Computed values

With DFT-PBEsol, we obtain for zinc tetraphosphide in P4₁2₁2, tetragonal (-2.4% uniaxial strain along [100]) a lattice parameter c of 14.47 Å, a ρ of 3.578 g/cm^3, an average nearest-neighbour interatomic distance of 2.238 Å, a shortest Zn–neighbor distance in the first coordination shell of 2.484 Å, a distance from zinc to the furthest atom in its first coordination sphere of 2.716 Å and a mean transverse strain ε_trans of 0.730 %. Experimentally, unstrained ZnP4 (P41212) has a = 5.015, c = 14.54 Å.
Calculations on ordered In₀.₆Ga₀.₄As in I-4m2, tetragonal (-1.5% biaxial strain in the (100) plane) with DFT-PBE yield a lattice parameter c of 29.68 Å, a ρ of 5.344 g/cm^3, an average nearest-neighbour interatomic distance of 2.570 Å, a shortest Ga–neighbor distance in the first coordination shell of 2.501 Å, a distance from gallium to the furthest atom in its first coordination sphere of 2.530 Å and a strain component in the direction normal to (100) of 0.991 %.
With DFT-PBEsol, we obtain for ZrRuN2 in R-3m (-3% uniaxial strain along [11-20]) a lattice parameter c of 13.39 Å, a ρ of 8.955 g/cm^3, an average nearest-neighbour interatomic distance of 2.153 Å, a shortest Ru–neighbor distance in the first coordination shell of 2.129 Å, a distance from ruthenium to the furthest atom in its first coordination sphere of 2.153 Å and a mean transverse strain ε_trans of 0.936 %.
With DFT-PBE, we obtain for Bi₂FeAlO₆ in R3, rhombohedral (+0.8% biaxial strain in the (11-20) plane) a lattice parameter c of 13.99 Å, a ρ of 7.951 g/cm^3, an average nearest-neighbour interatomic distance of 2.005 Å, a shortest Fe–neighbor distance in the first coordination shell of 1.964 Å, a distance from iron to the furthest atom in its first coordination sphere of 2.232 Å and a strain component in the direction normal to (11-20) of -0.526 %.
With DFT-PBE, we obtain for GeSi4 in R-3m (+0.75% uniaxial strain along [1-100]) a lattice parameter c of 47.72 Å, a ρ of 2.910 g/cm^3, an average nearest-neighbour interatomic distance of 2.374 Å, a shortest Ge–neighbor distance in the first coordination shell of 2.403 Å, a distance from germanium to the furthest atom in its first coordination sphere of 2.485 Å and a mean transverse strain ε_trans of -0.148 %.
With DFT-PBEsol, we obtain for InAlO₃ in I4/mcm, tetragonal (remark: doubtful) a lattice parameter c of 7.192 Å and an average distance from the In site to its 4 nearest neighbors of 2.216 Å.
With DFT-PBE, we obtain for ordered BaZr₀.₅Ti₀.₅O₃ in P4/mmm, tetragonal (+1% biaxial strain in the (100) plane) a lattice parameter c of 4.201 Å, a ρ of 5.903 g/cm^3, an average nearest-neighbour interatomic distance of 2.211 Å, a shortest Ti–neighbor distance in the first coordination shell of 2.002 Å, a distance from titanium to the furthest atom in its first coordination sphere of 2.101 Å and a strain component in the direction normal to (100) of -0.595 %.
With DFT-PBEsol, we obtain for NiAs-type chromium antimonide (+2.4% biaxial strain in the (10-10) plane) a lattice parameter c of 5.867 Å, a ρ of 7.273 g/cm^3, an average nearest-neighbour interatomic distance of 2.702 Å, a shortest Cr–neighbor distance in the first coordination shell of 2.702 Å, a distance from chromium to the furthest atom in its first coordination sphere of 2.933 Å and a strain component in the direction normal to (10-10) of -2.061 %. In experiments on unstrained CrSb (NiAs type, P63/mmc), a = 4.13, c = 5.45 Å. In experiments on unstrained CrSb (hexagonal, P63/mmc), the density is 7.11 g/cm³ (298 K).
With DFT-PBEsol, we obtain for ordered Si₀.₅Ge₀.₅ in P3m1, trigonal (+2% biaxial strain in the (10-10) plane) a lattice parameter c of 9.810 Å, a ρ of 3.783 g/cm^3, an average nearest-neighbour interatomic distance of 2.409 Å, a shortest Si–neighbor distance in the first coordination shell of 2.388 Å, a distance from silicon to the furthest atom in its first coordination sphere of 2.443 Å and a strain component in the direction normal to (10-10) of -0.993 %.
Calculations on ordered MgS₀.₅Se₀.₅ in R-3m, rhombohedral (-2.4% biaxial strain in the (11-20) plane) with DFT-PBEsol yield a lattice parameter c of 17.98 Å, a ρ of 3.649 g/cm^3, an average nearest-neighbour interatomic distance of 2.575 Å, a shortest Mg–neighbor distance in the first coordination shell of 2.555 Å, a distance from magnesium to the furthest atom in its first coordination sphere of 2.679 Å and a strain component in the direction normal to (11-20) of 1.479 %.
Calculations on Cd3STe2 in I-4m2 (-1% biaxial strain in the (100) plane) with DFT-PBE yield a lattice parameter c of 18.77 Å, a ρ of 5.415 g/cm^3, an average nearest-neighbour interatomic distance of 2.715 Å, a shortest S–neighbor distance in the first coordination shell of 2.608 Å, a distance from sulfur to the furthest atom in its first coordination sphere of 2.622 Å and a strain component in the direction normal to (100) of 0.905 %.
With DFT-PBEsol, we obtain for ordered Ba₀.₅Sr₀.₅ZrO₃ in P4/mmm, tetragonal (+0.8% uniaxial strain along [100]) a lattice parameter c of 8.301 Å, a ρ of 5.788 g/cm^3, an average nearest-neighbour interatomic distance of 2.244 Å, a shortest O–neighbor distance in the first coordination shell of 2.049 Å, a distance from oxygen to the furthest atom in its first coordination sphere of 2.101 Å and a mean transverse strain ε_trans of -0.152 %.
With DFT-PBE, we obtain for ordered PtIn₁.₅Ga₀.₅ in P-4m2, tetragonal (+1% uniaxial strain along [100]) a lattice parameter c of 6.366 Å, a ρ of 10.35 g/cm^3, an average nearest-neighbour interatomic distance of 2.736 Å, a shortest Pt–neighbor distance in the first coordination shell of 2.701 Å, a distance from platinum to the furthest atom in its first coordination sphere of 2.811 Å and a mean transverse strain ε_trans of -0.408 %.
With DFT-PBE, we obtain for Yb2SO in P4/mmm (-2% biaxial strain in the (001) plane) a lattice parameter c of 5.299 Å, a ρ of 9.368 g/cm^3, a distance from oxygen to the furthest atom in its first coordination sphere of 2.649 Å and a strain component in the direction normal to (001) of 0.492 %.
With DFT-PBE, we obtain for Ta₄VC₅ in I4/mmm, tetragonal (+1% uniaxial strain along [100]) a lattice parameter c of 22.07 Å, a ρ of 12.67 g/cm^3, an average nearest-neighbour interatomic distance of 2.172 Å, a shortest V–neighbor distance in the first coordination shell of 2.143 Å, a distance from vanadium to the furthest atom in its first coordination sphere of 2.226 Å and a mean transverse strain ε_trans of -0.237 %.
With DFT-PBEsol, we obtain for α-zinc phosphide (-2% biaxial strain in the (100) plane) a lattice parameter c of 11.00 Å, a ρ of 4.914 g/cm^3, an average nearest-neighbour interatomic distance of 2.325 Å, a shortest Zn–neighbor distance in the first coordination shell of 2.290 Å, a distance from zinc to the furthest atom in its first coordination sphere of 2.539 Å and a strain component in the direction normal to (100) of 1.485 %. Measurements on unstrained Zn3P2 (P42/nmc) find a density of 4.54 g/cm³ (300 K, X-ray). Measurements on unstrained Zn3P2 (tetragonal, Zn3P2 type (D5_9), P42/nmc) find a = 8.113, c = 11.47 Å (single crystal, single-crystal X-ray diffraction).